Ni(PF3)4 adsorbed on α-cristobalite SiO2(101) with 4.9 single silanols per nm², coverage 0.61 per nm², intact / HSE06-D3//r2SCAN+rVV10 (remark: the same calculation in r2SCAN+rVV10 missed its lab check) / ΔE_ads (negative means binding) -0.75 eV
F adatom on C-precovered, Al-terminated RuAl(100) (7.4 C/nm²), 1.07 nm² cell / rev-vdW-DF2 (remark: this method missed its lab check on clean surfaces; the surface itself rearranges; the layer rearranges into a lower form than its reference; the layer has a lower arrangement that the search missed; the search may have missed a lower arrangement of the layer) / binding energy to the surface (negative if bound) -5.85 eV / ΔΔE_ads vs. clean surface (positive = weaker binding) 0.08 eV
C6H6 adsorbed on CO-precovered Rh(111) with 7.9 CO per nm², 1.01 nm² cell / r2SCAN+rVV10//rev-vdW-DF2 (remark: the same calculation in rev-vdW-DF2 missed its lab check on clean surfaces; the slab's lower magnetic state isn't used) / binding energy to the surface (negative if bound) -2.38 eV
MoO2F2 adsorbed on the Mo (111) facet / r2SCAN+rVV10//rev-vdW-DF2 (remark: the same calculation in rev-vdW-DF2 missed its lab check) / binding energy to the surface (negative if bound) -6.21 eV / ΔEf [Mo(s), HF(g), H2O(g), H2(g) reference] -6.44 eV
tmeda adsorbed on Al/Ni-terminated NiAl(110), tmeda: tetramethylethylenediamine / rev-vdW-DF2 (remark: this method missed its lab check) / binding energy to the surface (negative if bound) -1.45 eV / E_form (ref. CH4(g), NH3(g), H2(g)) 4.30 eV
butanal adsorbed on bare Cu2O(111), coverage 0.81 per nm², intact / ωB97M-V//r2SCAN+rVV10 / ΔE_ads (negative means binding) -1.38 eV
SiF2I2* on Si-terminated Mo5Si3(110) / RPBE//rev-vdW-DF2 (remark: the same calculation in rev-vdW-DF2 missed its lab check) / binding energy to the surface (negative if bound) 0.48 eV / formation energy w.r.t. HF(g) + SiH4(g) + HI(g) + H2(g) -2.89 eV
atomic H adsorbed on hydroxylated monoclinic HfO2(-111), with 2.3 terminal OH, 2.3 bridging OH and 2.3 H2O per nm², coverage 0.76 per nm² / rev-vdW-DF2//r2SCAN+rVV10 (remark: not checked against measurements) / ΔE_ads (negative means binding) -0.59 eV / adsorption energy relative to ½ H2 1.84 eV
clean amorphous InGaZnO4 with adsorbed H2, coverage 0.86 per nm², intact / ωB97M-V//r2SCAN+rVV10 (remark: not checked against measurements; one small patch, and a learned potential made the glass) / ΔE_ads (negative means binding) -0.21 eV
NO on the Si(100)-(2×1):F surface, one F on every dimer atom, coverage 0.85 per nm², intact / HSE06-D3//r2SCAN+rVV10 (remark: not checked against measurements; at best metastable, as a reacted form is lower in r2SCAN+rVV10) / ΔE_ads (negative means binding) -0.18 eV
H2S adsorbed on Ru(0001), with a full layer of H in fcc hollows, coverage 0.99 per nm², intact / rev-vdW-DF2 (remark: not checked against measurements) / ΔE_ads (negative means binding) -0.18 eV
Mo(NtBu)2(NMe2)2 adsorbed on bare β-Mo2N(001), coverage 0.69 per nm², intact / r2SCAN+rVV10 (remark: this method missed its lab check; the surface is metastable, as it has a lower form) / ΔE_ads (negative means binding) -5.77 eV
MeOH adsorbed on bare CoSi2(111), ending in a Si-Co-Si trilayer, coverage 0.91 per nm², intact / r2SCAN+rVV10 (remark: not checked against measurements) / ΔE_ads (negative means binding) -0.79 eV
ZnEt2 adsorbed on β-Si3N4(0001) with 6.0 NH2 and 6.0 NH per nm², coverage 0.67 per nm², intact / RPBE-D3//r2SCAN+rVV10 (remark: not checked against measurements) / ΔE_ads (negative means binding) -0.74 eV
Ti(OMe)4 adsorbed on bare Ge(100), with buckled dimers (p(2×2)), coverage 0.78 per nm², intact / HSE06-D3//r2SCAN+rVV10 (remark: the same calculation in r2SCAN+rVV10 missed its lab check; counts from the monomer, though the vapour can be largely dimers) / ΔE_ads (negative means binding) -1.45 eV
C2H2 adsorbed on Ir(111) / r2SCAN+rVV10//rev-vdW-DF2 (remark: the same calculation in rev-vdW-DF2 missed its lab check) / binding energy to the surface (negative if bound) -3.38 eV / ΔE_form (ref. CH4(g) and H2(g)) 1.53 eV